First-principles data

We ran DFT (PBEsol) on NiPd$_3$Cu$_2$ in Cmmm and found that its modulus of elasticity in shear is 44 GPa and its E is 124 GPa.
We ran r2SCAN meta-GGA on TaCoB in P-62m and found that its magnetization M is 0.0 μB/atom.
We ran r2SCAN meta-GGA on Na9Li4Fe3Zr3Ti5O27 in P1 and found that its magnetization M is 0.0 μB/atom.
We ran r2SCAN meta-GGA on Hf$_2$SnO$_2$ in I4/mmm and found that its average volume per atom is 16 Å3/atom.
We ran r2SCAN meta-GGA on Mn$_2$Co$_4$GeAs in P4/mmm and found that its heat of formation is -0.2 eV/atom.
When CoGaB in Pmma is calculated with r2SCAN meta-GGA, the ρ is 6.98 g/cc, the signed distance to the hull of all other phases (positive above) is 75 meV per atom, the atomization energy per atom is 4.72 eV/atom and the Fermi-level density of states is 0.33 per eV per atom.
When Sc$_2$HfSi in P4$_2$/n is calculated with r2SCAN meta-GGA (remark: the magnetic order is undecided), the magnetization M is 0.2 μB/atom.
In the lab, MgSiO3 (C2/c) shows a bulk modulus of 106.9 GPa (high-pressure clinoenstatite, 300 K, isothermal, uncertainty 26 GPa). When high-pressure clinoenstatite (MgSiO$_3$) is calculated with r2SCAN meta-GGA, the bulk modulus is 121 GPa.
When the (310) Ta$_{12}$W$_{12}$Os$_5$Au$_3$ surface in Im-3 is calculated with r2SCAN meta-GGA, the surface energy σ is 3.1 J m⁻².
We ran r2SCAN+rVV10 on MgCdTe$_2$ in P-42$_1$m and found that its heat of formation is -0.7 eV/atom.
We ran r2SCAN meta-GGA on MoMnCo$_2$B$_2$ in P2$_1$/m and found that its magnetization M is 0.0 μB/atom.
When the (110) surface of VMo in Imma is calculated with r2SCAN meta-GGA, the surface energy σ is 3.1 J m⁻².
When VRu$_2$B in P2$_1$/m is calculated with r2SCAN meta-GGA, the heat of formation is -0.3 eV/atom.
When V4MoS4 in I4/m is calculated with r2SCAN meta-GGA, the largest atomic magnetic moment is 1.18 Bohr magnetons, the net magnetization is 0.00 T, the abs(P(E$_F$)) is 0.00 % and the energy by which FM order is favored over the best competing order is -45.6 meV per magnetic atom.
We ran r2SCAN+U+rVV10 on CrSn2O6 in P21/c and found that its ρ is 6.36 g/cc, its signed distance to the hull of all other phases (positive above) is 38 meV per atom and its Fermi-level density of states is 0.04 per eV per atom.
We ran r2SCAN meta-GGA on LiAgAt$_2$ in P-42$_1$m and found that its magnetization M is 0.0 μB/atom.
When Y4Ge in P21/c (no spin) is calculated with r2SCAN meta-GGA, the heat of formation is -0.4 eV/atom.
When PtSc$_2$ZrO$_6$ in Cmmm is calculated with r2SCAN meta-GGA, the ρ is 6.53 g/cc, the signed distance to the hull of all other phases (positive above) is 132 meV per atom and the atomization energy per atom is 6.68 eV/atom.
When FeCo$_2$Zn in Fm-3m is calculated with r2SCAN meta-GGA, the bulk modulus is 180 GPa.
We ran HSE06 hybrid DFT on Th$_{14}$Hf$_7$TiO$_{44}$ in P1 and found that its computed E$_g$ (direct) is 5.20 eV.
When MgAl$_2$O$_4$ in I-42d is calculated with r2SCAN meta-GGA, the magnetization M is 0.0 μB/atom.
When the (100) CoPd$_6$AuSe$_4$S$_4$ surface in P-4 is calculated with DFT (PBEsol), the surface energy σ is 0.6 J m⁻².
We ran r2SCAN+rVV10 on Al$_4$As$_2$Se$_3$ in Cc and found that its heat of formation is -0.8 eV/atom.
We ran r2SCAN+rVV10 on B6As in Pmna and found that its heat of formation is 0.0 eV/atom.